Mg2NiTa2O8 [C2/c] by r²SCAN+U shifted to the HSE06 gap -> long-wavelength index of refraction 1.99, electronic part of the relative permittivity (εel) 3.97, RI at 589 nm 2.03, zero-frequency electronic birefringence Δn(0) 0.040, birefringence Δn at 589 nm 0.042, Abbe number Vd 38
La2NiRh [P21/m] by r2SCAN meta-GGA -> ε1 at 633 nm 0.11, imaginary permittivity ε″ at 633 nm 28
Ca2YIn9 [P4/mmm] by r2SCAN meta-GGA -> avg. Bader charge (Ca) 1.29 e, avg. Bader charge (Y) 1.47 e, avg. Bader charge (In) -0.45 e
Cd2PAt [I-42d] by r²SCAN+rVV10 shifted to the HSE06 gap -> calculated absorption onset relative to the band gap 0.04 eV, E_onset (direct absorption, α = 10/μm) 2.84 eV, α_direct at λ = 589 nm 4.9 per μm, ideal solar conversion efficiency of a 0.5 micron thick PV cell without phonon-assisted absorption 29.5 %
Co5ZnGa4 [P4/mmm] by r2SCAN meta-GGA -> modulus of elasticity in shear 95.0 GPa, modulus of elasticity in tension 238 GPa, Poisson's ratio 0.25, crystal density 9.07 g/cm^3, bulk modulus 159 GPa, universal anisotropic index 0.54
LaZn4 [Cmcm] by r2SCAN meta-GGA -> R(450 nm) 58 %, R(550 nm) 56 %, R(633 nm) 58 %, R(650 nm) 58 %
Ca5Au2Bi [I4/mcm] by r2SCAN meta-GGA -> volume 30 A^3/atom
LaY3N4 [P2/c] by r2SCAN meta-GGA -> ΔEf -1.8 eV atom⁻¹
K2InVCl6 [P-1] by r²SCAN+U+rVV10 -> net magnetic moment μ 0.0 μB/atom
CoPuF6 [R-3] by r²SCAN+U -> avg. Bader charge (Co) 1.60 e, avg. Bader charge (Pu) 2.79 e, avg. Bader charge (F) -0.73 e
MnAu4Zn [C2/m] by r2SCAN meta-GGA -> volume 17 A^3/atom
Cu3O2(BO3) [P21/c] by r2SCAN meta-GGA -> ⟨V_Bader⟩(Cu) 9.4 Å³, ⟨V_Bader⟩(B) 1.6 Å³, ⟨V_Bader⟩(O) 12.1 Å³